Computed values

DFT-r2SCAN gives CdNa₄O₃ in Imm2, orthorhombic a ρ of 3.49 g/cc, a decomposition energy (negative if stable) of 18 meV atom⁻¹ and an E_coh of 3.08 eV atom⁻¹.
DFT-r2SCAN gives TaNb2SnH in Ama2 a ρ of 10.50 g/cc, a decomposition energy (negative if stable) of -7 meV atom⁻¹, an E_coh of 5.54 eV atom⁻¹ and a DOS(EF) of 0.26 per eV per atom.
DFT-r2SCAN gives Be₂CuTe₄Tl in Pc, monoclinic a magnetic moment per atom of 0.0 μB per atom.
a learned potential, Reuss's bound at 300 K, on a structure that the potential relaxed and DFT didn't predicts that GeIr₄Zn₃ in Im3̄m, cubic has a bulk modulus in the Reuss approximation at 300 K computed with a machine-learned force field of 226.5 GPa.
phonons alone in r2SCAN, at 300 K gives Ge₂LaRu₂ in I4/mmm, tetragonal an electron λ_mfp (300 K, r2SCAN) of 9.4 nm.
DFT-r2SCAN gives Ac₃AlO₆ in Cmc2₁, orthorhombic a DOS effective mass of electrons mde of 0.40 m₀, a minimum directional electron effective mass of 0.38 m₀, a heaviest principal electron mass of 0.43 m₀, a splitting between the lowest and next conduction bands at the conduction band minimum of 1.05 eV, a DOS effective mass md* for holes of 3.72 m₀ and a mh* along the lightest direction of 2.65 m₀.
DFT-HSE06 gives orthorhombic inverse perovskite OSiSr₃ a magnetic moment per atom of 0.0 μB per atom.
DFT-r2SCAN gives Ba₂F₆HNa in C2/m, monoclinic an E_form of -3.4 eV atom⁻¹.
rev-vdW-DF2 predicts that Br₂HgO₂Pb₂ in C2/m, monoclinic has a volume per atom of 23 Å3/atom.
r2SCAN+rVV10 predicts that Bi₂O₅Te in Aem2, orthorhombic has a mh* along the heaviest direction of 4.11 m₀, a VB1–VB2 splitting at the VBM of 0.31 eV, a smallest splitting between the lowest and next conduction bands near the conduction band minimum of 0.95 eV, a closest approach in energy of the top valence band to the next lower band around the VBM of 0.22 eV, an energy separation between the CBM and the opposite-spin conduction band edge of 0.00 eV and a splitting between the spin-up and spin-down valence band maxima of 0.00 eV.
DFT-r2SCAN predicts that V3GeN in Cmcm has an E_form of -0.8 eV atom⁻¹.
DFT-r2SCAN predicts that AuCs in Pm3̄m, cubic has a r2SCAN electronic dielectric constant of 5.49.